r2SCAN gives P on O's site in amorphous Al2O3 (mean over sites) (remark: the same calculation in HSE06 failed its lab check; a learned potential made the glass) a transition level above valence band (+1/0) of 1.89 eV, a transition level above valence band (0/-1) of 2.36 eV and a transition level above valence band (+1/-1) of 2.13 eV.
r²SCAN+rVV10 gives amorphous Si15As21Te64 (remark: a learned potential made the glass) a harmonic heat capacity (100 K) of 0.178 J/(g K), a harmonic heat capacity (150 K) of 0.206 J/(g K), a harmonic heat capacity (200 K) of 0.220 J/(g K), a harmonic heat capacity (250 K) of 0.228 J/(g K), a harmonic heat capacity (300 K) of 0.233 J/(g K) and a harmonic heat capacity (400 K) of 0.238 J/(g K).
r2SCAN gives amorphous Ti42Zr22N36 (remark: a learned potential made the glass; this method failed its lab check) a total thermal conductivity (600 K) of 6.69 W/(m K).
r2SCAN predicts that a nitrogen-for-oxygen substitution (NO) in amorphous Al28.57Mg14.29O57.14 (arithmetic mean over sites) (remark: the same calculation in HSE06 failed its lab check; a learned potential made the glass) has a transition level above valence band (+1/0) of 0.53 eV, a transition level above valence band (0/-1) of 1.15 eV and a transition level above valence band (+1/-1) of 0.84 eV.
HSE06 gives amorphous 45Al2O3·38.5Y2O3·16.5SiO2 (remark: a learned potential made the glass) a calculated gap with tail states of 5.298 eV.
r2SCAN predicts that amorphous Sb33Ge5Te62 (remark: a learned potential made the glass) has a static dielectric constant of 43.918.
r²SCAN+rVV10 predicts that amorphous Si48C22N21B9 at 2.613 g/cm³ (remark: a learned potential made the glass) has a Young's modulus of 204.028 GPa, a mean bond length of 1.906 Å, a formation energy of -0.223 eV/atom and a pressure of -6.759 GPa.
r²SCAN+rVV10 gives amorphous As21In17Se53Te9 (remark: a learned potential made the glass) a density of 5.12 g/cm³.
r2SCAN gives amorphous Co57B34P9 (remark: a learned potential made the glass) a harmonic heat capacity (500 K) of 0.568 J/(g K) and a harmonic heat capacity (600 K) of 0.584 J/(g K).
r²SCAN+rVV10 gives amorphous Ge27Si31Se20S22 (remark: a learned potential made the glass) a density of 3.416 g/cm³, a Young's modulus of 41.226 GPa, a mean coordination of 3.150, a mean bond length of 2.343 Å and a formation energy of -0.188 eV/atom.
r²SCAN with HSE06's shift gives amorphous Si55Ca36Mg9 oxide (remark: a learned potential made the glass) a calculated Tauc gap of 6.266 eV and a refractive index at 633 nm of 1.615.
r²SCAN+rVV10 predicts that amorphous Zr76Si24 oxynitride with 32% N (remark: a learned potential made the glass) has an electronic dielectric constant of 5.12 and a static dielectric constant of 21.6.
r²SCAN+rVV10 predicts that amorphous 50.3SnO2·15.5In2O3·13.5Ga2O3·20.6ZnO (remark: a learned potential made the glass; this method failed its lab check; its conductivities tend to be low) has a Allen-Feldman thermal conductivity (600 K) of 0.910 W/(m K).
r²SCAN with HSE06's shift predicts that amorphous Hf64Zr27Si9 oxide (remark: a learned potential made the glass) has a calculated Tauc gap of 5.274 eV and a refractive index at 633 nm of 2.086.
r²SCAN+rVV10 gives amorphous 72.6Al2O3·23TiO2·4.4Ta2O5 (remark: a learned potential made the glass) a mean Born charge (Al) of 2.91 e, a mean Born charge (O) of -1.98 e, a mean Born charge (Ta) of 5.26 e and a mean Born charge (Ti) of 4.24 e.
r²SCAN+rVV10 gives amorphous Hf92Nb8 oxide (remark: a learned potential made the glass) a Cahill-Pohl minimum thermal conductivity at 300 K of 0.92 W/(m K), a Cahill-Pohl minimum thermal conductivity at high temperature of 1.0 W/(m K), a longitudinal speed of sound of 4.85 km/s and a transverse speed of sound of 2.49 km/s.
r²SCAN+rVV10 predicts that amorphous 89SiO2·4.7Al2O3·6.3SrO (remark: a learned potential made the glass) has a harmonic heat capacity (100 K) of 0.256 J/(g K), a harmonic heat capacity (150 K) of 0.399 J/(g K), a harmonic heat capacity (200 K) of 0.518 J/(g K), a harmonic heat capacity (250 K) of 0.619 J/(g K), a harmonic heat capacity (300 K) of 0.703 J/(g K) and a harmonic heat capacity (400 K) of 0.831 J/(g K).
HSE06 predicts that a carbon-for-oxygen substitution (CO) in amorphous Te33.33O66.67 (arithmetic mean over sites) (remark: this method failed its lab check; a learned potential made the glass; the carrier often lies away from the defect) has a transition level above valence band (+2/+1) of 2.45 eV, a transition level below conduction band (+2/+1) of 1.47 eV, a transition level above valence band (+1/0) of 1.62 eV, a transition level below conduction band (+1/0) of 2.30 eV, a transition level above valence band (0/-1) of 2.77 eV and a transition level below conduction band (0/-1) of 1.15 eV.
r2SCAN gives amorphous 63.6SnO2·13.6Ga2O3·22.7ZnO (remark: a learned potential made the glass) a static dielectric constant of 13.478.
r2SCAN predicts that amorphous 63.9SiO2·21.1Y2O3·15Al2O3 (remark: a learned potential made the glass) has a static dielectric constant of 9.295.
HSE06 predicts that B on Al's site in amorphous AlN (mean over sites) (remark: this method missed its lab check in oxides; a learned potential made the glass; only 1 of 6 sites gave a value) has a vertical level above valence band (charge +1 to 0) of 1.93 eV and a vertical level below conduction band (charge +1 to 0) of 1.46 eV.
r²SCAN+rVV10 predicts that amorphous In18Ge14Se68 (remark: a learned potential made the glass) has a density of 4.775 g/cm³, a Young's modulus of 21.381 GPa, a mean coordination of 2.983, a mean bond length of 2.540 Å and a formation energy of -0.323 eV/atom.
r²SCAN+rVV10 gives amorphous As34In9Se57 (remark: a learned potential made the glass) a harmonic heat capacity (500 K) of 0.303 J/(g K) and a harmonic heat capacity (600 K) of 0.305 J/(g K).
r²SCAN+rVV10 gives amorphous Ta83Hf11Ti6 oxide (remark: a learned potential made the glass; this method failed its lab check; its conductivities tend to be low) a Allen-Feldman thermal conductivity (600 K) of 0.799 W/(m K).
r²SCAN+rVV10 predicts that amorphous 66.7SiO2·26La2O3·7.3P2O5 (remark: a learned potential made the glass) has a Cahill-Pohl minimum thermal conductivity at 300 K of 0.86 W/(m K), a Cahill-Pohl minimum thermal conductivity at high temperature of 0.95 W/(m K), a longitudinal speed of sound of 4.79 km/s and a transverse speed of sound of 2.60 km/s.
r²SCAN+rVV10 gives amorphous Ge44Se56 (remark: a learned potential made the glass) a density of 4.62 g/cm³.
HSE06 gives N on O's site in amorphous WO3 (mean over sites) (remark: this method failed its lab check; a learned potential made the glass) a transition level above valence band (+1/0) of 2.95 eV, a transition level below conduction band (+1/0) of 0.82 eV, a transition level above valence band (0/-1) of 1.91 eV, a transition level below conduction band (0/-1) of 1.85 eV, a transition level above valence band (+1/-1) of 2.43 eV and a transition level below conduction band (+1/-1) of 1.34 eV.
r²SCAN+rVV10 gives amorphous Hf86Ti14 oxide (remark: a learned potential made the glass) a harmonic heat capacity (100 K) of 0.120 J/(g K), a harmonic heat capacity (150 K) of 0.181 J/(g K), a harmonic heat capacity (200 K) of 0.230 J/(g K), a harmonic heat capacity (250 K) of 0.266 J/(g K), a harmonic heat capacity (300 K) of 0.293 J/(g K) and a harmonic heat capacity (400 K) of 0.327 J/(g K).
r²SCAN+rVV10 gives amorphous 53.6TiO2·37.2GeO2·9.3Al2O3 (remark: a learned potential made the glass) an electronic dielectric constant of 3.96 and a static dielectric constant of 14.2.
HSE06 predicts that a cobalt-for-yttrium substitution (CoY) in amorphous Y40O60 (arithmetic mean over sites) (remark: this method failed its lab check; a learned potential made the glass) has a transition level above valence band (+1/0) of 0.67 eV, a transition level below conduction band (+1/0) of 4.48 eV, a transition level above valence band (0/-1) of 1.91 eV, a transition level below conduction band (0/-1) of 3.25 eV, a transition level above valence band (-1/-2) of 4.16 eV and a transition level below conduction band (-1/-2) of 1.00 eV.
r²SCAN+rVV10 gives amorphous Ge30As13Se26S31 (remark: a learned potential made the glass) a density of 3.747 g/cm³, a Young's modulus of 21.799 GPa, a mean coordination of 2.707, a mean bond length of 2.338 Å and a formation energy of -0.178 eV/atom.
r2SCAN gives amorphous Mo51W49 (remark: a learned potential made the glass; some cells are partly ordered; this method failed its lab check) a total thermal conductivity (600 K) of 13.7 W/(m K).